DFT results

Task: estimate the HSE06 hybrid DFT result for the molecular O2 interstitial defect in a-InGaZnO4 cooled at a rate of 270 K ps⁻¹ (next to a void, where at charge 0 it settles as molecular O2 in the triplet state, one O lacking metal bonds and the other forming a 2.59 Å bond to In) (remark: a learned potential made the glass; not checked against measurements, and a related check on crystals missed; one site in one model).
Answer: (2-/0) CTL below the CBM 0.58 eV, (-/0) CTL below the CBM 1.07 eV and (2-/-) CTL below the CBM 0.09 eV